Calculated properties

According to rev-vdW-DF2//r²SCAN+rVV10, the etch step (*Ge)GeBr3 + Br(g) → *Ge• + GeBr4(g) (Br• breaking the last Ge-Ge back bond; once the site has reacted with 2 HBr) on mono-H-terminated Ge(111), one H per top-layer Ge (1.25 nm² slab cell) (remark: not checked against measurements; without the halogen atom's spin-orbit coupling) has an adsorption energy before reaction (negative if bound) of -0.46 eV.
According to rev-vdW-DF2//r²SCAN+rVV10, the etch step CH3F(g) → CH3 (on 1 O) + F (on 1 Hf), with the surface's O-Hf formed, and Hf-O parted (CH3F breaking its C-F bond) on uncovered amorphous HfO2 surface (1.19 nm² slab cell) (remark: not checked against measurements; one patch of a glass that a learned potential made) has an adsorption energy before reaction (negative if bound) of -0.89 eV and a reaction energy (from the separated reactants to the product) of -1.73 eV.
According to HSE06-D3(BJ)//r²SCAN+rVV10, the reaction Si-H* + SiH3Me → Si-SiH2Me* + H2 (ligand exchange on a hydrogen-ended surface) on hydrogen-passivated Si(100)-2×1 surface with one H bonded to each dimer Si atom (A_cell = 1.18 nm²) (remark: not checked against measurements) has an adsorption energy before reaction (negative if bound) of -0.33 eV and a reaction energy (from the separated reactants to the separated products) of -0.31 eV.
According to RPBE//r²SCAN+rVV10, the ligand transfer F* + AlCl(CH3)2 → Cl* + AlF(CH3)2, which hands Cl to a top Ni atom (originally bonded to 5 F) on NiF2 (110) (1.20 nm² slab cell) (remark: not checked against measurements) has an adsorption energy before reaction (negative if bound) of -0.60 eV.
At the RPBE//r²SCAN+rVV10 level, the reaction O-H* + HfCp(NMe2)3 → O-Hf(C5H5)(NMe2)2* + HNMe2 (first ligand exchange) on amorphous InGaZnO4 with 6.9 OH per nm² (1.16 nm² cell) (remark: not checked against measurements; one patch of a glass that a learned potential made) shows an adsorption energy before reaction (negative if bound) of 0.30 eV, a reaction energy (from the separated reactants to the separated products) of -0.51 eV, a reaction energy (from the separated reactants to the separated products, at the best site found) of -0.75 eV, a reaction energy (from the separated reactants to the adsorbed products, before desorption) of 0.29 eV and a desorption energy of the gaseous product of -0.79 eV.
At the HSE06-D3(BJ)//r²SCAN+rVV10 with a ωB97M-V cluster correction level, the reaction O-WF5* + HCOOH → O-WF4(O2CH)* + HF (co-reactant's ligand exchange; following O-H* + WF6 → O-WF5* + HF; the grafted W is bonded to one O of the surface) on α-cristobalite SiO2(101) with 4.9 single silanols per nm² (1.63 nm² cell) (remark: not checked against measurements) shows an adsorption energy before reaction (negative if bound) of -0.82 eV, a reaction energy (from the separated reactants to the separated products) of 0.38 eV, a reaction energy (from the separated reactants to the adsorbed products, before desorption) of -0.14 eV and a desorption energy of the gaseous product of 0.52 eV.
According to HSE06-D3(BJ)//r²SCAN+rVV10 with a ωB97M-V cluster correction, the etch step (*N)2(*NH)SiF + HCl(g) → (*N)2SiClF···*NH2 (HCl adding across the Si-N back bond (to *NH)) on OH/NH-terminated β-Si3N4(0001) (6.0 OH/nm², 6.0 NH/nm²) (A_cell = 1.50 nm²) (remark: not checked against measurements; the surface is metastable, as it has a lower form) has an adsorption energy before reaction (negative if bound) of -0.36 eV.
According to rev-vdW-DF2//r²SCAN+rVV10, the reaction N2H4(g) → N2H3* + H* (dissociative adsorption; N2H3 goes to the In rest atom and H to the In adatom) at an adatom and the nearest rest atom (bare In and bare In) on clean (2×2)-reconstructed InN(0001) with indium adatoms (in-plane supercell area 1.30 nm²) (remark: not checked against measurements; a structure isn't fully relaxed; its electronic state is in doubt; the surface has already gained unpaired spins) has an adsorption energy before reaction (negative if bound) of -1.51 eV.
According to rev-vdW-DF2//r²SCAN+rVV10, the reaction PH3(g) + Cl* → PH2* + HCl(g) (exchange with a surface group; the molecule's H atom bonds to the surface group's Cl atom, and the rest of the molecule stays on the surface) at a surface In atom at the trench's edge on otherwise clean InAs(001)-β2(2×4) (a neighbouring As bears H, 2.96 nm² cell) (remark: not checked against measurements) has an adsorption energy before reaction (negative if bound) of -0.66 eV, a reaction energy (from the separated reactants to the separated products) of 1.03 eV, a reaction energy (from the separated reactants to the separated products, at the best site found) of 0.63 eV, a reaction energy (from the separated reactants to the adsorbed products, before desorption) of 0.52 eV and a desorption energy of the gaseous product of 0.51 eV.
At the RPBE//r²SCAN+rVV10 level, the ligand transfer F* + Al(CH3)3 → CH3* + AlF(CH3)2, which hands CH3 to a top Zr atom (originally bonded to 6 F) on beta-ZrF4 (-111) (1.80 nm² slab cell) (remark: not checked against measurements) shows an adsorption energy before reaction (negative if bound) of 0.31 eV, a reaction energy (from the separated reactants to the separated products) of 0.47 eV, a reaction energy (from the separated reactants to the adsorbed products, before desorption) of 0.07 eV and a desorption energy of the gaseous product of 0.40 eV.
At the r²SCAN+rVV10 level, the reaction Ti(OiPr)4 → Ti(OiPr)3* + OiPr* (dissociative adsorption) on bare monoclinic-phase ZrO2(-111) (A_cell = 1.33 nm²) (remark: not checked against measurements) shows an adsorption energy before reaction (negative if bound) of -3.85 eV, a reaction energy (from the separated reactants to the product) of -3.70 eV and a reaction energy (from the separated reactants to the product, at the best site found) of -3.79 eV.
According to rev-vdW-DF2//r²SCAN+rVV10, the ligand transfer F* + TiCl4 → Cl* + TiFCl3, which hands Cl to a top Hf atom (originally bonded to 6 F; already with 1 Cl in place of as many F) on HfF4 (100) (1.52 nm² slab cell) (remark: not checked against measurements) has an adsorption energy before reaction (negative if bound) of -0.53 eV, a reaction energy (from the separated reactants to the separated products) of 0.28 eV, a reaction energy (from the separated reactants to the adsorbed products, before desorption) of -0.12 eV and a desorption energy of the gaseous product of 0.40 eV.
At the r²SCAN+rVV10 level, the etch step COF2(g) → COF (on 1 S) + F (on 1 Zn) (COF2 breaking its C-F bond) on clean zincblende ZnS(110) (1.22 nm² slab cell) (remark: not checked against measurements) shows an adsorption energy before reaction (negative if bound) of -0.58 eV and a reaction energy (from the separated reactants to the product) of -0.01 eV.
According to HSE06-D3(BJ)//r²SCAN+rVV10, the reaction CCl4(g) → CCl3* + Cl* (dissociative adsorption; CCl3 goes to the As atom and Cl to the Ga atom) at two top atoms that face each other across a trough (bare Ga and bare As) on clean GaAs(110) (1.35 nm² cell) (remark: not checked against measurements) has an adsorption energy before reaction (negative if bound) of -0.57 eV and a reaction energy (from the separated reactants to the product) of -1.67 eV.
At the RPBE//r²SCAN+rVV10 level, the reaction B(C2H5)3(g) → B(C2H5)2* + C2H5* (dissociative adsorption; B(C2H5)2 goes to the N rest atom and C2H5 to the Ga adatom) at an adatom and the nearest rest atom (bare Ga and bare N) on clean (2×2)-reconstructed GaN(000-1) with gallium adatoms (in-plane supercell area 1.05 nm²) (remark: not checked against measurements) shows an adsorption energy before reaction (negative if bound) of 0.68 eV and a reaction energy (from the separated reactants to the product) of -1.48 eV.
According to ωB97M-V//r²SCAN+rVV10, the ligand transfer F* + AlCl(CH3)2 → Cl* + AlF(CH3)2, which hands Cl to a top Ga atom (originally bonded to 3 F and 2 O) on fluorinated β-Ga2O3(010), with 11.6 F per nm² (1.37 nm² cell) (remark: not checked against measurements; the surface is metastable, as it has a lower form) has an adsorption energy before reaction (negative if bound) of -2.32 eV and a reaction energy (from the separated reactants to the adsorbed products, before desorption) of -2.23 eV.